Calculated properties

Formula, Symmetry, Case, Method, Remark, Result
clean monoclinic ZrO2(-111) slab, -, "surface Zr atom (bonded to 6 O, and to N of the adsorbate; 1.1 Å below the adsorbate-free surface's top heavy atom) beside intact adsorbed HNMe2, adsorption density 0.75 nm⁻²", PBEsol ΔSCF on r²SCAN+rVV10 geometries, "its lab check passed, but had no case like this; its calibration, in a metal, may not carry over; less sure for a transition metal in a compound", "Zr 3d5/2 core ionization energy (relative to the vacuum level of the surface with no adsorbate, calibrated using one experimental peak) 186.51 eV"
gaseous B2Br4, -, name: diboron tetrabromide, G0W0@ωB97X-D3(BJ)//ωB97X-D3(BJ), -, "binding energy of occupied level 1 counted down from the HOMO, degenerate levels counted once 10.2 eV; binding energy of occupied level 2 counted down from the HOMO, degenerate levels counted once 11.0 eV; binding energy of occupied level 3 counted down from the HOMO, degenerate levels counted once 11.3 eV; binding energy of occupied level 4 counted down from the HOMO, degenerate levels counted once 11.8 eV; binding energy of occupied level 5 counted down from the HOMO, degenerate levels counted once 12.3 eV; binding energy of occupied level 6 counted down from the HOMO, degenerate levels counted once 13.9 eV"
nitrided SiO2 on 4H-SiC(11-20), -, Si atom (bonded to 1 H at 1.75 Å and 4 C at 1.90 to 1.96 Å; bonded to the added H; 5.2 Å into the 4H-SiC from the interface) at interstitial H (charge -1; 3.8 Å into the 4H-SiC from the interface) in a stack, r²SCAN ΔSCF on HSE06 geometries, atoms' shifts narrowly missed their lab check; one small model of the interface; the frozen core made Si's shifts 12% too large in test molecules, defect-induced shift in the Si 2p binding energy of the same atom -0.61 eV
gas-phase formation of HfCl2F2 and HCl from HfCl3F and HF by protonolysis, -, -, transition-state theory with Eckart tunneling on CCSD(T)//ωB97X-D3(BJ), "the same calculation in ωB97M-V missed its lab check on rates; its basis overbinds saddles with such heavy atoms, so the barrier is probably too low", decadic logarithm of the reaction rate constant in cm³ per molecule per second at 100 °C in the high-pressure limit -13.2; decadic logarithm of the reaction rate constant in cm³ per molecule per second at 200 °C in the high-pressure limit -13.2; decadic logarithm of the reaction rate constant in cm³ per molecule per second at 300 °C in the high-pressure limit -13.1; decadic logarithm of the reaction rate constant in cm³ per molecule per second at 400 °C in the high-pressure limit -13.0
bare Pd(111), -, "ordered monolayer of the amine C8H19N (R-NH2 → RNH2*, R = octyl)", BEEF-vdW on rev-vdW-DF2 geometries, this kind of calculation missed its lab check; r2SCAN+rVV10's magnetism here may be an artefact, "surface density that minimises the energy per adsorbed molecule (3.81, 4.36 and 5.09 compared) 3.81 molecules/nm²"
amorphous La2Si2O7, -, "reaction La-O + H2S → La-SH + H-O of one molecule with one La-O bond, at one 2.43 Å bond picked as typical, with the attacked La bonded to 6 O, and the leaving O to 1 Si and 2 La at angles of 116° and 136° to the bond", transition-state theory on r²SCAN+rVV10, "not checked against measurements; a learned potential made the glass; other bonds change too; rough, as the saddle's unstable mode wasn't resolved; the attacked bond doesn't fully break; a higher saddle may lie on the way; no tunnelling or back reaction", "log₁₀(k0/s⁻¹) at 25 °C, with the zero-point term absorbed into the prefactor k0 13.0; log₁₀(k0/s⁻¹) at 400 °C, with the zero-point term absorbed into the prefactor k0 12.8; log₁₀(k0/s⁻¹) at 900 °C, with the zero-point term absorbed into the prefactor k0 12.7"
"iron-doped AlN, rocksalt phase, doping level 16.7% of cation sites", -, "unstressed, disorder represented by a single Al40Fe8N48 quasirandom cell", r²SCAN, not checked against measurements; an electronic state is unsure, lattice constant a 4.079 angstrom
monoclinic hafnia, "P21/c, no. 14", "defect pair of a niobium-on-hafnium substitution and a strontium-on-hafnium substitution, q = -1", r²SCAN, such values missed their lab check, "initial-state ΔBE(O 1s) vs. defect-free crystal (single atom at r = 1.3 Å from defect center) -0.07 eV; initial-state ΔBE(O 1s) vs. defect-free crystal (single atom at r = 1.4 Å from defect center) 0.28 eV; initial-state ΔBE(O 1s) vs. defect-free crystal (single atom at r = 2.4 Å from defect center) 0.40 eV; initial-state O 1s ΔBE referenced to the defect-free host (1 atom, distance to defect center 2.7 Å, algebraic minimum over 2 nonequivalent sites at that distance) -0.91 eV; initial-state ΔEB(O 1s) w.r.t. perfect crystal (one atom at r = 2.7 Å from defect center, higher-valued of 2 site types at this r) -0.18 eV; initial-state ΔBE(O 1s) vs. defect-free crystal (single atom at r = 2.8 Å from defect center) -0.49 eV"
isolated In adatom at the A step of stepped Cu(111) (square microfacet), -, -, r²SCAN+rVV10, -, relative energy of the lower-edge step site (terrace = 0) -0.596 eV
non-polar orthorhombic (Pbcn) HfO2 with Y on 12.5% of the cation sites and W on 6.25% of the cation sites, -, "stress-free, one quasi-random Hf26Y4W2O64 cell", r²SCAN+rVV10, -, volume per cation 36.91 Å3
3C-silicon carbide, "F-43m, no. 216", "cobalt-on-carbon substitution, relaxed off-site Co, interstitial–vacancy-like configuration, defect charge +1", r²SCAN + T-matrix, not checked against measurements; the defect's scattering is probably a little low; a charged defect's resonance can depend on the cell's size, "lowest resonance frequency in phonon scattering from the phase shifts, including broad resonances 3.0 THz"
w-aluminum nitride, -, "defect pair of a lithium-on-aluminum substitution and a zinc-on-aluminum substitution, lowest formation energy configuration for each q", r²SCAN, the pair may not be bound; not checked against measurements, "relaxation volume for q = -2, EF at the VBM 7.5 Å3; relaxation volume for q = -2, EF at the CBM -6.0 Å3; ∂E^f/∂ε_biax, (001) plane, tensile ε > 0, q = -2, EF = VBM -407 meV/%; lowest slope of formation energy vs. tensile strain among defect orientations, uniaxial stress along [100], charge -2, Fermi level at the valence band maximum -147 meV/%; maximum strain derivative of the defect formation energy over orientations, uniaxial tension along [100], charge state -2, Fermi level at the VBM -144 meV/%"
SiHCl3 adsorbed on Ni/Si-terminated NiSi(111) precovered with 7.8 Ni per nm², -, 1.16 nm² cell, rev-vdW-DF2, an adsorbed state may be short-lived; it may split as it lands, net Bader charge of the adsorbate -0.28 e; ΔWF on adsorption 0.30 eV; upper end of the adsorbate's harmonic vibrational spectrum 1688 cm-1
regular Ge-O bond near the interface of HfO2 on Ge(001), -, "0.0 Å into the Ge from interface 1, the upper (001) face of Ge against HfO2, total charge 0, reaction: Ge-O + H2 → Ge-H + H-O", HISS, one path at one site in one model; the bonds that change differ from those named; an end point may not be fully relaxed; the path dips below its start; the path dips below its end; not checked against measurements, energy of reaction (final minus initial state) 0.11 eV
the gas-phase protolysis SiHCl2NH2 + NH3 → SiCl2(NH2)2 + H2, -, -, transition-state theory with Eckart tunneling on ωB97M-V//ωB97X-D3(BJ), this method missed its lab check on rates, decadic logarithm of the reaction rate constant in cm³ per molecule per second at 100 °C in the high-pressure limit -31.8; decadic logarithm of the reaction rate constant in cm³ per molecule per second at 200 °C in the high-pressure limit -28.3; decadic logarithm of the reaction rate constant in cm³ per molecule per second at 300 °C in the high-pressure limit -25.9; decadic logarithm of the reaction rate constant in cm³ per molecule per second at 400 °C in the high-pressure limit -24.1
(0001) surface of β-Si3N4 with 6.0 NH2 nm⁻² and 6.0 NH nm⁻², -, "etch step (*N)2(*NH)Si(NH2) + HF(g) + HF(g) → (*N)(*NH)SiF(NH2) + *NH + HF(g) (HF breaking the Si-N back bond (to *N), with a second HF as the proton's relay), surface area of 1.50 nm² per cell", ωB97M-V//r²SCAN+rVV10, not checked against measurements; a better way to the gas may need less, energy of the desorbed gaseous product relative to its adsorbed state 0.33 eV
Al-precovered Mo(110) (14.3 Al per nm²) with adsorbed MoCl4, -, in-plane cell area 1.12 nm², r²SCAN+rVV10//rev-vdW-DF2, the same calculation in rev-vdW-DF2 missed its lab check on clean surfaces; it may split as it lands, E_ads (negative if bound) -3.78 eV
NbB2, P6/mmm, Ag on Nb's site, optB86b-vdW on r²SCAN geometries, not checked against measurements, heat of solution of silver (references: bulk Ag and bulk Nb) 4.28 eV
interstitial H near the interface of Al2O3 on cation-terminated In0.5Ga0.5As(001), -, "0.1 Å into the amorphous Al2O3 from interface 1, the upper cation-terminated (001) face of In0.5Ga0.5As against Al2O3, bonded to 1 O at charge +1, bonded to 1 O at charge -1", HSE06, "one site in one model; one charge is only metastable; the H stays a proton, with its electrons on the stack's own atoms; this method missed its lab check", thermodynamic charge transition level ε(0/-1) referenced to the In0.5Ga0.5As valence band maximum 0.82 eV; (0/-1) charge transition level below the CBM of In0.5Ga0.5As -0.30 eV; (0/-1) charge transition level above the VBM of amorphous Al2O3 3.17 eV; trap level (0/-1) below EC of a-Al2O3 2.26 eV
amorphous Ta2O5 surface at a coverage of 4.7 OH per nm², -, "surface Ta atom (bonded to 5 O, and to Cl of the adsorbate; 1.9 Å below the adsorbate-free surface's top heavy atom) beside reacted HCl (split into Cl (on Ta) and H (on O)), adsorption density 0.79 nm⁻²", HSE06 ΔSCF on r²SCAN+rVV10 geometries, "its lab check passed, but had no case like this; one small patch, and a learned potential made the glass; the surface is metastable, as it has a lower form; other products may be lower; less sure for a transition metal in a compound", Ta 4f7/2 chemical shift referenced to the substrate's own Ta 4f7/2 line 0.01 eV
cubic Mg3CdTe4, "P-43m, no. 215", "molybdenum-on-magnesium substitution, ordered alloy, under the most favorable growth conditions for the defect, Δμ_Mo = -0.03 eV and Δμ_Mg = -1.56 eV relative to the elemental phases", r²SCAN+rVV10 with HSE06 band edges, an unsure finite-size correction; not checked against measurements, "formation energy (charge +3, Fermi level at VBM) 1.12 eV"
"cation–anion codoped Pca2₁ Hf0.5Zr0.5O2 (Ta on 12.5% of cation sites, N on 6.25% of anion sites)", -, "zero stress, single Hf14Zr14Ta4O60N4 SQS, homogeneous polarization switching via the tetragonal phase", r²SCAN+rVV10, not checked against measurements; the tetragonal structure is distorted, "barrier height for polarization switching 68.5 meV per formula unit; ΔE(reversed − initial), same dopant site occupancy -0.1 meV per formula unit; Psp (half the switching charge along c) 54.4 μC/cm2"
Al(CH3CH(CH2)CH3)3Br* ⟶ Al(CH3CH(CH2)CH3)2Br* + CH3CH(CH2)CH3* over Al-terminated D023-ZrAl3(110), -, -, optB88-vdW//rev-vdW-DF2, "the same calculation in rev-vdW-DF2 missed its lab check; only an estimate, as no saddle converged", barrier height from the adsorbed reactant to the transition state 0.30 eV
OH-terminated amorphous SiO2 (4.1 OH nm⁻²), -, "band of the skeletal bend at Si bonded to C, two N and O (mixed with the skeletal bend at N bonded to two C and Si; 2 modes per cell) at the reacting site after the step O-H* + SiMe2(NMe2)2 → O-SiMe(NMe2)2* + CH4, in-plane cell area of 1.5 nm²", r²SCAN+rVV10, "not checked against measurements; one small patch, and a learned potential made the glass; the product may have lower forms", infrared intensity per cell for polarization perpendicular to the surface 8.3 km/mol